[r²SCAN] V2Pt9Ag (space group P4/mmm), Ni substituting for Pt (site 1 of 4), 1 in 18: electronic DOS in a window of about ±0.4 eV centered on the Fermi energy = 0.867 states/eV per atom, electron spin polarization in an energy window around EF = 19.06 %, largest single-site spin moment (m_max) = 1.335 μ_B
[r²SCAN] L12 Ni3Pt, Li on the Pt site (Li_Pt), 1 out of 8: electronic DOS in a window of about ±0.4 eV centered on the Fermi energy = 1.009 states/eV per atom, electron spin polarization in an energy window around EF = -66.64 %, net spin magnetization integrated over the cell = 20.89 μ_B, largest single-site spin moment (m_max) = 0.804 μ_B
[WC] Au3Ca2In2Pd (space group P3m1, #156): electronic DOS in a window of about ±0.4 eV centered on the Fermi energy = 0.432 states/eV per atom
[r²SCAN] Ba2Cu3O5 (space group C2/m), Li substituting for Cu (4-fold site), 1 in 15: electronic DOS in a window of about ±0.4 eV centered on the Fermi energy = 0.366 states/eV per atom
[GGA-PBEsol] Ge3RuV12 (space group Pmmm, #47), neutral antisite Ge on the vanadium sublattice (Ge_V) (site 1 of 5), periodic cell with 32 atoms: electronic DOS in a window of about ±0.4 eV centered on the Fermi energy = 0.941 states/eV per atom
[TPSS] TaSi2 (space group P3112): electronic DOS in a window of about ±0.4 eV centered on the Fermi energy = 0.300 states/eV per atom
[WC] RhZn7 (space group Fm-3m, #225), neutral antisite Zn on the Rh sublattice (Zn_Rh), periodic cell with 32 atoms: electronic DOS in a window of about ±0.4 eV centered on the Fermi energy = 0.276 states/eV per atom
[GGA-PBEsol] La2PtPd3Al4 (space group P-4m2): electronic DOS in a window of about ±0.4 eV centered on the Fermi energy = 0.737 states/eV per atom
[WC] F3PdTl (space group Pm-3m, #221), neutral Tl vacancy (V_Tl), periodic cell with 40 atoms: electronic DOS in a window of about ±0.4 eV centered on the Fermi energy = 0.277 states/eV per atom
[LDA] Mo6NbV (space group P4/mmm, #123), Ti on the Nb site (Ti_Nb), 1 out of 4: electronic DOS in a window of about ±0.4 eV centered on the Fermi energy = 0.584 states/eV per atom
[HSE06] C3HfTi5 (space group C2/m, #12): electronic DOS in a window of about ±0.4 eV centered on the Fermi energy = 0.430 states/eV per atom
[HSEsol] Nb3Rh (space group P4/mmm, #123): electronic DOS in a window of about ±0.4 eV centered on the Fermi energy = 0.655 states/eV per atom
[r²SCAN] Al6Y (space group P4/nbm, #125), neutral O at an interstitial site (O_i), periodic cell with 28 atoms: electronic DOS in a window of about ±0.4 eV centered on the Fermi energy = 0.258 states/eV per atom
[rev-vdW-DF2] MoS3TeTi (space group P3m1, #156), Bi on the Mo site (Bi_Mo) (next to 6 S), 1 out of 6: electronic DOS in a window of about ±0.4 eV centered on the Fermi energy = 0.516 states/eV per atom
[LDA] Pd9Sb2Zr (space group P4/mmm, #123), neutral Pd vacancy (V_Pd) (site 3 of 4), periodic cell with 24 atoms: electronic DOS in a window of about ±0.4 eV centered on the Fermi energy = 0.501 states/eV per atom
[HSE06] hP12-B2W, Te on the B site (Te_B) (site 2 of 3), 1 out of 32: electronic DOS in a window of about ±0.4 eV centered on the Fermi energy = 0.244 states/eV per atom